| formula | case | theory | remark | result |
|---|---|---|---|---|
| amorphous Al2O3 surface with an OH density of 7.2 nm⁻² | reaction O-H* + Ru(EtCp)2 → O-Ru(EtCp)* + EtCpH (Ru(EtCp)2 = bis(ethylcyclopentadienyl)ruthenium), in-plane cell area 1.11 nm², pressure of the gas 10 Pa | transition-state theory on optB88-vdW//r2SCAN+rVV10 | r2SCAN+rVV10 missed its lab check on sticking probabilities; includes a surface proton's move; one patch of a glass that a learned potential made; the slab has a lower form | Arrhenius activation energy for reaction from the adsorbed state (250 °C) 1.83 eV; log10 k_fwd (k_fwd in s⁻¹, adsorbed reactant) at 250 °C -6.2 |
| NH2/NH-terminated amorphous Si3N4 (4.3 NH2/nm², 4.3 NH/nm²) | reaction [C5H8O2]H* + RuO4 → [C5H8O2]ORuO2(OH)* at a full inhibitor layer of pivalic acid (bound by tBuCOOH + NH2* → C5H9O2* + NH3; 3.4 per nm²), less one molecule per cell,, in-plane cell area 1.16 nm², pressure of the gas 10 Pa | transition-state theory on HSE06-D3(BJ)//r2SCAN+rVV10 | not checked against measurements; an unconfirmed saddle; its edge-sharing tetrahedra may be unusually reactive; one patch of a glass that a learned potential made; the slab has a lower form; with estimated vibrations | Arrhenius activation energy for reaction from the adsorbed state (250 °C) 1.05 eV; log10 k_fwd (k_fwd in s⁻¹, adsorbed reactant) at 250 °C 1.7; log k_b (base 10, backward reaction, s⁻¹) at 250 °C -11.7; log10 of the probability of reaction per gas-surface collision at 250 °C -8.3 |
| bare W(110) surface | reaction Ru(tmm)(CO)3 → C7H5O3Ru* + H* (by C-H scission; Ru(tmm)(CO)3 = tricarbonyl(trimethylenemethane)ruthenium) at a full inhibitor layer of butanethiol (bound by BuSH → C4H9* + S* + ½ H2; 2.7 per nm²), in-plane cell area 1.48 nm², pressure of the gas 10 Pa | transition-state theory on r2SCAN+rVV10 | not checked against measurements; an unconfirmed saddle; the inhibitors move aside, over an unknown barrier; with estimated vibrations | Arrhenius activation energy for reaction from the adsorbed state (250 °C) 0.83 eV; log₁₀ of the Arrhenius prefactor for the surface reaction starting from the adsorbed state, in s⁻¹, at 250 °C 10.3; log10 k_fwd (k_fwd in s⁻¹, adsorbed reactant) at 250 °C 2.4; log k_b (base 10, backward reaction, s⁻¹) at 250 °C 5.0; log10 of the probability of reaction per gas-surface collision at 250 °C -10.5 |
| amorphous SiO2 with 4.1 OH per nm² | reaction [C2H3O2]* + WF6 → F* + [C2H3O2]WF5 at a full inhibitor layer of acetic acid (bound by AcOH + OH* → C2H3O2* + H2O; 3.4 per nm²), 1.45 nm² cell, gas at 10 Pa | transition-state theory on r2SCAN+rVV10 | not checked against measurements; an unconfirmed saddle; one patch of a glass that a learned potential made; the slab has a lower form; with estimated vibrations | Arrhenius activation energy for reaction from the adsorbed state (400 °C) 1.20 eV; log₁₀ of the Arrhenius prefactor for the surface reaction starting from the adsorbed state, in s⁻¹, at 400 °C 10.6; log10 k_fwd (k_fwd in s⁻¹, adsorbed reactant) at 400 °C 1.7; log k_b (base 10, backward reaction, s⁻¹) at 400 °C -1.6; log10 of the probability of reaction per gas-surface collision at 400 °C -11.5 |
| clean TiN(100) | reaction [C6H5S]* + Ru(EtCp)2 → EtCp* + [C6H5S]Ru(EtCp) (Ru(EtCp)2 = bis(ethylcyclopentadienyl)ruthenium) at a full inhibitor layer of benzenethiol (bound by PhSH → C6H5S* + ½ H2; 2.8 per nm²), less one molecule per cell,, in-plane cell area 1.78 nm², pressure of the gas 10 Pa | transition-state theory on optB88-vdW//r2SCAN+rVV10 | not checked against measurements; a lower path may exist; from a constrained structure, not a true saddle; its electronic state is in doubt; with estimated vibrations | Arrhenius activation energy for reaction from the adsorbed state (250 °C) 2.86 eV; log10 k_fwd (k_fwd in s⁻¹, adsorbed reactant) at 250 °C -14.1 |
| Si(100)-(2×1), with one H on each dimer atom | reaction Si-H* + MoCl5 → Si-Cl* + MoHCl4, 1.18 nm² cell, gas at 10 Pa | transition-state theory on HSE06-D3(BJ)//r2SCAN+rVV10 | r2SCAN+rVV10 missed its lab check on sticking probabilities | Arrhenius activation energy for reaction from the adsorbed state (250 °C) 0.72 eV; log10 k_fwd (k_fwd in s⁻¹, adsorbed reactant) at 250 °C 5.1; log k_b (base 10, backward reaction, s⁻¹) at 250 °C 6.1; log10 of the probability of reaction per gas-surface collision at 250 °C -2.8 |
| amorphous HfO2 surface with an OH density of 6.7 nm⁻² | reaction [C6H6N]* + HfCp2Cl2 → Cl* + [C6H6N]Hf(C5H5)2Cl (HfCp2Cl2 = dichlorobis(cyclopentadienyl)hafnium) at a full inhibitor layer of aniline (bound by aniline + OH* → C6H6N* + H2O; 4.2 per nm²), less one molecule per cell,, in-plane cell area 1.19 nm², pressure of the gas 10 Pa | transition-state theory on rev-vdW-DF2//r2SCAN+rVV10 | not checked against measurements; from a constrained structure, not a true saddle; one patch of a glass that a learned potential made; with estimated vibrations | Arrhenius activation energy for reaction from the adsorbed state (250 °C) 2.07 eV; log10 k_fwd (k_fwd in s⁻¹, adsorbed reactant) at 250 °C -6.5; log k_b (base 10, backward reaction, s⁻¹) at 250 °C -7.4; log10 of the probability of reaction per gas-surface collision at 250 °C -17.9 |
| bare Ru(0001) surface | reaction BuCN → C5H8N* + H* (by C-H scission; BuCN = pentanenitrile), in-plane cell area 1.01 nm², pressure of the gas 10 Pa | transition-state theory on optB88-vdW//r2SCAN+rVV10 | r2SCAN+rVV10 missed its lab check on sticking probabilities | Arrhenius activation energy for reaction from the adsorbed state (250 °C) 0.73 eV; log10 k_fwd (k_fwd in s⁻¹, adsorbed reactant) at 250 °C 5.8; log k_b (base 10, backward reaction, s⁻¹) at 250 °C 8.4; log10 of the probability of reaction per gas-surface collision at 250 °C 0.0 |
| bare Mo(110) surface | reaction Ru(tmm)(CO)3 → Ru(tmm)(CO)2* + CO* (Ru(tmm)(CO)3 = tricarbonyl(trimethylenemethane)ruthenium) at a full inhibitor layer of (dimethylamino)trimethylsilane (bound by SiMe3(NMe2) → SiC5H14N* + ½ H2; 2.0 per nm²), less one molecule per cell,, in-plane cell area 1.54 nm², pressure of the gas 10 Pa | transition-state theory on optB88-vdW//r2SCAN+rVV10 | not checked against measurements; from a constrained structure, not a true saddle; with estimated vibrations | Arrhenius activation energy for reaction from the adsorbed state (250 °C) 0.50 eV; log10 k_fwd (k_fwd in s⁻¹, adsorbed reactant) at 250 °C 8.2; log k_b (base 10, backward reaction, s⁻¹) at 250 °C 12.3; log10 of the forward turnover frequency in s⁻¹ at 250 °C, neglecting the reverse reaction 4.2 |
| amorphous InGaZnO4 with 6.9 OH per nm² | reaction [C6H6N]* + MoO2Cl2 → Cl* + [C6H6N]MoO2Cl at a full inhibitor layer of aniline (bound by aniline + OH* → C6H6N* + H2O; 4.3 per nm²), less one molecule per cell,, 1.16 nm² cell, gas at 10 Pa | transition-state theory on optB88-vdW//r2SCAN+rVV10 | not checked against measurements; an unconfirmed saddle; one patch of a glass that a learned potential made; the slab has a lower form; with estimated vibrations | Arrhenius activation energy for reaction from the adsorbed state (400 °C) 0.96 eV; log10 k_fwd (k_fwd in s⁻¹, adsorbed reactant) at 400 °C 6.1; log10 of the probability of reaction per gas-surface collision at 400 °C -6.7 |
| bare Cu(111) surface | reaction Hf(NEtMe)4 → C12H31HfN4* + H* (by C-H scission; Hf(NEtMe)4 = tetrakis(ethylmethylamido)hafnium) at a full inhibitor layer of pyridine (bound by pyridine → C5H4N* + ½ H2; 4.7 per nm²), less one molecule per cell,, in-plane cell area 1.48 nm², pressure of the gas 10 Pa | transition-state theory on r2SCAN+rVV10 | not checked against measurements; with estimated vibrations | Arrhenius activation energy for reaction from the adsorbed state (250 °C) 1.68 eV; log₁₀ of the Arrhenius prefactor for the surface reaction starting from the adsorbed state, in s⁻¹, at 250 °C 12.4; log10 k_fwd (k_fwd in s⁻¹, adsorbed reactant) at 250 °C -3.8; log k_b (base 10, backward reaction, s⁻¹) at 250 °C 6.9; log10 of the probability of reaction per gas-surface collision at 250 °C -14.4 |
| amorphous TiO2 with 4.1 OH per nm² | reaction OH* + Hacac → acac* + H2O (Hacac = acetylacetone (enol)), 1.46 nm² cell, gas at 10 Pa | transition-state theory on r2SCAN+rVV10 | this method missed its lab check on sticking probabilities; one patch of a glass that a learned potential made; with estimated vibrations | Arrhenius activation energy for reaction from the adsorbed state (250 °C) 0.04 eV; log₁₀ of the Arrhenius prefactor for the surface reaction starting from the adsorbed state, in s⁻¹, at 250 °C 12.9; log10 k_fwd (k_fwd in s⁻¹, adsorbed reactant) at 250 °C 12.5; log k_b (base 10, backward reaction, s⁻¹) at 250 °C 11.9; log10 of the probability of reaction per gas-surface collision at 250 °C -1.6 |
| model native oxide of Cu: Cu2O(100), bridging OH coverage 5.6 per nm² | reaction O-H* + SiMe2(NMe2)2 → O-SiMe2(NMe2)* + HNMe2 (SiMe2(NMe2)2 = bis(dimethylamino)dimethylsilane), in-plane cell area 1.43 nm², pressure of the gas 10 Pa | transition-state theory on r2SCAN+rVV10 | this method missed its lab check on sticking probabilities | Arrhenius activation energy for reaction from the adsorbed state (250 °C) 0.87 eV; log₁₀ of the Arrhenius prefactor for the surface reaction starting from the adsorbed state, in s⁻¹, at 250 °C 12.2; log10 k_fwd (k_fwd in s⁻¹, adsorbed reactant) at 250 °C 3.8; log k_b (base 10, backward reaction, s⁻¹) at 250 °C -3.5; log10 of the probability of reaction per gas-surface collision at 250 °C -6.2 |
| amorphous MoO3 with 4.1 OH/nm² (model of the native oxide on Mo) | reaction O-H* + MoO2Cl2 → O-MoO2Cl* + HCl at a full inhibitor layer of 3-hexyne (bound by hexyne + H* → C6H11*; 2.7 per nm²), less one molecule per cell,, in-plane cell area 1.46 nm², pressure of the gas 10 Pa | transition-state theory on rev-vdW-DF2//r2SCAN+rVV10 | not checked against measurements; from a constrained structure, not a true saddle; one patch of a glass that a learned potential made; the products lie above the transition state; with estimated vibrations | Arrhenius activation energy for reaction from the adsorbed state (400 °C) 0.72 eV; log10 k_fwd (k_fwd in s⁻¹, adsorbed reactant) at 400 °C 7.8; log10 of the probability of reaction per gas-surface collision at 400 °C -6.3 |
| amorphous Ta2O5 surface with an OH density of 4.7 nm⁻² | reaction Ru(tmm)(CO)3 → Ru(tmm)(CO)2* + CO (Ru(tmm)(CO)3 = tricarbonyl(trimethylenemethane)ruthenium) at a full inhibitor layer of butanethiol (bound by BuSH + OH* → C4H9S* + H2O; 3.1 per nm²), in-plane cell area 1.27 nm², pressure of the gas 10 Pa | transition-state theory on optB88-vdW//r2SCAN+rVV10 | not checked against measurements; from a constrained structure, not a true saddle; one patch of a glass that a learned potential made; the slab has a lower form; with estimated vibrations | Arrhenius activation energy for reaction from the adsorbed state (250 °C) 1.70 eV; log10 k_fwd (k_fwd in s⁻¹, adsorbed reactant) at 250 °C -3.6; log k_b (base 10, backward reaction, s⁻¹) at 250 °C 12.2; log10 of the probability of reaction per gas-surface collision at 250 °C -14.1 |
| hydroxylated monoclinic ZrO2 (-111) surface with a bridging OH density of 4.5 nm⁻² | reaction Ru(tmm)(CO)3 → Ru(tmm)(CO)2* + CO (Ru(tmm)(CO)3 = tricarbonyl(trimethylenemethane)ruthenium), in-plane cell area 1.33 nm², pressure of the gas 10 Pa | transition-state theory on ωB97M-V//r2SCAN+rVV10 | r2SCAN+rVV10 missed its lab check on sticking probabilities | Arrhenius activation energy for reaction from the adsorbed state (250 °C) 1.49 eV; log10 k_fwd (k_fwd in s⁻¹, adsorbed reactant) at 250 °C -1.6; log k_b (base 10, backward reaction, s⁻¹) at 250 °C 8.4; log10 of the probability of reaction per gas-surface collision at 250 °C -12.2 |